[rev-vdW-DF2] CH₃C(CH₂)CHC(CH₂)CH₂(a) → CH₃C(CH)CHC(CH₂)CH₂(a) + H(a) on the Ru(101̄5) facet: TS C···H distance (bond cleavage) = 1.72 Å, ν‡ (magnitude of the imaginary frequency, fixed slab) = 871 cm⁻¹, net QTAIM charge on the adsorbate in the transition state = -0.64 e, ZPE correction to Ea,fwd = -0.16 eV